Calculated properties

formula, space group, system, method, polycrystalline shear modulus in the Voigt-Reuss-Hill approximation [GPa], E_Hill [GPa], polycrystalline Poisson's ratio ν (Hill average), isotropic aggregate VP [km s⁻¹], transverse elastic wave velocity in the polycrystal [km s⁻¹], ΘD (elastic) [K]
ordered KSn0.5Ge0.5As0.5Sb0.25P0.25, Pm, superlattice period 2 + 2, SevenNet-l3i5 (machine-learned potential), 10.02, 25.77, 0.286, 3.003, 1.644, 173.0
TlRbLi2TeSe, Pm, superlattice period 2 + 2, MACE-MPA-0 (machine-learned potential), 6.06, 16.33, 0.346, 2.307, 1.119, 121.6